First-principles data

[DFT-PBEsol] cubic VZr3N4 (Pm-3m, no. 221): net spin moment = 0.00 Bohr magnetons per atom